We ran rev-vdW-DF2 on C on Te's site beside a vacancy of Te across the layer in free-standing monolayer 2H-MoTe₂ (remark: not checked against measurements) and found that its Eb (positive means attraction) for neutral defects is 1.29 eV.